When hexagonal AlZrMg₂B₈ (P6/mmm) is calculated with r2SCAN meta-GGA, the net magnetic moment is 0.00 μB/atom.
We ran r2SCAN meta-GGA on tetragonal Al₅LiS₈ (I-4m2) and found that its shear modulus is 27 GPa and its Young's modulus is 69 GPa.
We ran r2SCAN meta-GGA on RbCu6As2 (I4/mmm) and found that its resistivity at 300 K of a square wire 8 nm wide in r2SCAN is 24.5 μΩ cm.
When MgAl2SnSb4 (I-4) is calculated with r²SCAN+rVV10, the bulk modulus is 49 GPa.
We ran r2SCAN meta-GGA on tetragonal WTiCu₄Li₂Te₈ (I-4m2) and found that its volume is 28.7 Å³/atom.
We ran r2SCAN meta-GGA on trigonal AgCu₂Si₃P₃S₃ (P31m) and found that its volume is 18.5 Å³/atom.
When cubic In₄BeZnS₈ (F-43m) is calculated with r2SCAN meta-GGA, the volume is 20.7 Å³/atom.
When monoclinic V₃S₅ (C2/m) is calculated with r2SCAN meta-GGA (remark: the magnetic order is undecided), the net magnetic moment is 0.01 μB/atom.